DFT (PBEsol) predicts that the Al_N substitution in the TiN(111)/amorphous HfO2/TiN(111) sandwich containing 5.2 extra O per nm² (in the electrode's outer plane at interface 1, at a site bonded to 6 Ti, 8.6×10¹³ per cm²) (remark: one site in one model; the defect moves or rebonds away from this site; includes a wider rearrangement of the stack; not checked against measurements) has a formation energy at the electrode's Fermi level (against fcc Al and N2 molecules) of 5.55 eV.
r2SCAN meta-GGA predicts that hydrogen interstitial in an molybdenum(110)/amorphous Al2O3/molybdenum(110) stack (2.7 Å inside the electrode from interface 1, 8.9×10¹³ per cm²) (remark: one site in one model; not checked against measurements) has a formation energy with EF at the electrode Fermi level, relative to H2 molecules of 0.43 eV.
HSE06 hybrid DFT predicts that F_O in orthorhombic Hf0.5Zr0.5O2 between TiN(111) electrodes with 5.6 extra O per nm² (3.8 Å from the electrode's outer plane at interface 1, in the orthorhombic Hf0.5Zr0.5O2, at a site bonded to 2 Hf + 1 Zr, 6.3×10¹³ per cm²) (remark: one site in one model; run without spin; not checked against measurements) has a formation energy with EF at the electrode Fermi level, relative to F2 and O2 molecules of 1.21 eV.
DFT (PBEsol) predicts that interstitial H in a stack of amorphous HfO2 between TaN(001) electrodes (2.1 Å from the electrode's outer plane at interface 1, 8.0×10¹³ per cm²) (remark: one site in one model; not checked against measurements) has a formation energy with EF at the electrode Fermi level, relative to H2 molecules of -0.41 eV.
r2SCAN meta-GGA predicts that oxygen interstitial in an ruthenium(0001)/amorphous Al2O3/ruthenium(0001) stack (8.3 Å from the electrode's outer plane at interface 1, in the amorphous Al2O3, 10.5×10¹³ per cm²) (remark: one site in one model; includes a wider rearrangement of the stack; a lone defect's would differ; only one void was searched; not checked against measurements) has a formation energy with EF at the electrode Fermi level, relative to O2 molecules of -2.58 eV.
r2SCAN meta-GGA predicts that an O vacancy in a stack of amorphous HfO2 between Ti3AlC(001) electrodes (6.1 Å from the electrode's outer plane at interface 1, in the amorphous HfO2, at a site bonded to 3 Hf, 7.2×10¹³ per cm²) (remark: one site in one model; not checked against measurements) has a formation energy with EF at the electrode Fermi level, relative to O2 molecules of 6.54 eV, a scavenging energy for moving this site's O to an interstitial site inside the electrode (negative = favourable) of 2.18 eV, an energy to transfer this site's O onto an already vacant C site of the electrode (negative if energetically favourable) of 0.68 eV and a ΔE(O: this site → nearer interface), negative if favorable of 1.62 eV.
HSE06 hybrid DFT predicts that Y in place of Si in the a-SiO2 stack between Ru(0001) electrodes, with an added 1.1 O/nm² (2.6 Å from the electrode's outer plane at interface 1, at a site bonded to 4 O, 10.5×10¹³ per cm²) (remark: one site in one model; run without spin; a hybrid's energy for a metal is a doubtful reference; not checked against measurements) has a formation energy at the electrode's Fermi level (against hcp Y and Si) of -1.70 eV.
LAK predicts that F on O's site in a stack of monoclinic ZrO2(010) between TiN(001) electrodes (2.0 Å from the electrode's outer plane at interface 1, at a site bonded to 1 Ti + 2 Zr, 9.2×10¹³ per cm²) (remark: one site in one model; not checked against measurements) has a formation energy with EF at the electrode Fermi level, relative to F2 and O2 molecules of 0.57 eV.
r2SCAN meta-GGA predicts that chlorine on oxygen's site in a stack of monoclinic HfO2(010) sandwiched between W(110) electrodes (1.9 Å from the electrode's outer plane at interface 1, at a site bonded to 1 Hf + 2 W, 9.4×10¹³ per cm²) (remark: one site in one model; includes another atom's leaving its site; not checked against measurements) has a formation energy with EF at the electrode Fermi level, relative to Cl2 and O2 molecules of 2.49 eV.
r2SCAN meta-GGA gives V_N in a TiN(001)/a-Al2O3/TiN(001) stack (in the electrode's outer plane at interface 1, at a site bonded to 1 Al + 5 Ti, 8.6×10¹³ per cm²) (remark: one site in one model; not checked against measurements) a formation energy with EF at the electrode Fermi level, relative to N2 molecules of 3.74 eV.
DFT (PBEsol) predicts that H interstitial in an electrode/dielectric/electrode stack of (010)-oriented monoclinic HfO2 between Mo(110) (3.2 Å inside the electrode from interface 1, 9.4×10¹³ per cm²) (remark: one site in one model; not checked against measurements) has a formation energy with EF at the electrode Fermi level, relative to H2 molecules of 0.22 eV.
r2SCAN meta-GGA gives the Ta_Si substitution in the TaN(001)/amorphous SiO2/TaN(001) sandwich containing 4.0 extra O per nm² (2.2 Å from the electrode's outer plane at interface 1, at a site bonded to 4 O, 8.0×10¹³ per cm²) (remark: one site in one model; the defect moves or rebonds away from this site; includes another atom's leaving its site; not checked against measurements) a formation energy at the electrode's Fermi level (against bcc Ta and Si) of -0.19 eV.
HSE06 hybrid DFT gives vacant O site in a stack of non-crystalline HfO2 between Ru(0001) contacts (7.5 Å from the electrode's outer plane at interface 1, in the amorphous HfO2, at a site bonded to 3 Hf, 10.5×10¹³ per cm²) (remark: one site in one model; the defect moves or rebonds away from this site; includes a wider rearrangement of the stack; a lone defect's would differ; run without spin; not checked against measurements) a formation energy with EF at the electrode Fermi level, relative to O2 molecules of 2.74 eV, a scavenging energy for moving this site's O to an interstitial site inside the electrode (negative = favourable) of 3.81 eV and a ΔE(O: this site → nearer interface), negative if favorable of -0.75 eV.
LAK gives the Ta_Al substitution in the TaN(001)/amorphous Al2O3/TaN(001) sandwich containing 4.8 extra O per nm² (2.4 Å from the electrode's outer plane at interface 1, at a site bonded to 4 O, 8.0×10¹³ per cm²) (remark: one site in one model; includes a wider rearrangement of the stack; not checked against measurements) a formation energy at the electrode's Fermi level (against bcc Ta and fcc Al) of 0.98 eV.
r2SCAN meta-GGA predicts that interstitial O in a stack of monoclinic HfO2(001) between TaC(001) electrodes (3.9 Å inside the electrode from interface 2, 7.5×10¹³ per cm²) (remark: one site in one model; not checked against measurements) has a formation energy with EF at the electrode Fermi level, relative to O2 molecules of 1.22 eV.
LAK predicts that oxygen interstitial in an platinum(111)/amorphous ZrO2/platinum(111) stack (0.9 Å from the electrode's outer plane at interface 2, 9.9×10¹³ per cm²) (remark: one site in one model; run without spin; not checked against measurements) has a formation energy with EF at the electrode Fermi level, relative to O2 molecules of -1.07 eV.
r2SCAN meta-GGA predicts that lanthanum on hafnium's site in a stack of monoclinic HfO2(010) sandwiched between Pt(111) electrodes (10.5 Å from the electrode's outer plane at interface 2, in the monoclinic HfO2, at a site bonded to 7 O, 9.4×10¹³ per cm²) (remark: one site in one model; not checked against measurements) has an E^f(EF = EF,electrode) with μ_La from dhcp La and μ_Hf from hcp Hf of 2.19 eV.
r2SCAN meta-GGA gives V_N in a TiN(001)/a-SiO2/TiN(001) stack with 1.7 extra O atoms per nm² (in the electrode's outer plane at interface 1, at a site bonded to 5 Ti, 8.6×10¹³ per cm²) (remark: one site in one model; not checked against measurements) a formation energy with EF at the electrode Fermi level, relative to N2 molecules of 3.03 eV.
LAK predicts that F on O's site in a stack of orthorhombic Hf0.5Zr0.5O2 between W(001) electrodes with 6.0 more O per nm² (1.9 Å from the electrode's outer plane at interface 2, at a site bonded to 1 Hf + 2 W, 7.5×10¹³ per cm²) (remark: one site in one model; not checked against measurements) has a formation energy with EF at the electrode Fermi level, relative to F2 and O2 molecules of -0.24 eV.
r2SCAN meta-GGA gives an O vacancy in a stack of amorphous Al2O3 between Pt(111) electrodes (2.2 Å from the electrode's outer plane at interface 2, at a site bonded to 2 Al + 1 Pt, 9.9×10¹³ per cm²) (remark: one site in one model; not checked against measurements) a formation energy with EF at the electrode Fermi level, relative to O2 molecules of 3.73 eV, a scavenging energy for moving this site's O to an interstitial site inside the electrode (negative = favourable) of 4.61 eV and a ΔE(O: this site → nearer interface), negative if favorable of 2.40 eV.
DFT (PBEsol) gives F on the O site of an amorphous Al2O3 film stacked between W(110) electrodes (1.9 Å from the electrode's outer plane at interface 1, at a site bonded to 1 Al + 3 W, 8.8×10¹³ per cm²) (remark: one site in one model; not checked against measurements) a formation energy with EF at the electrode Fermi level, relative to F2 and O2 molecules of 0.31 eV.
LAK gives interstitial F in an Mo(110)-electroded amorphous SiO2 stack with an areal O excess of 1.8 nm⁻² (2.8 Å inside the electrode from interface 1, 8.9×10¹³ per cm²) (remark: one site in one model; includes a wider rearrangement of the stack; not checked against measurements) a formation energy with EF at the electrode Fermi level, relative to F2 molecules of 0.60 eV.
HSE06 hybrid DFT gives interstitial H in a stack of amorphous HfO2 and amorphous SiO2 between TiN(001) electrodes with 1.7 more O per nm² (2.3 Å from the electrode's outer plane at interface 2 (with the amorphous SiO2), 8.6×10¹³ per cm²) (remark: one site in one model; not checked against measurements) a formation energy with EF at the electrode Fermi level, relative to H2 molecules of 0.10 eV.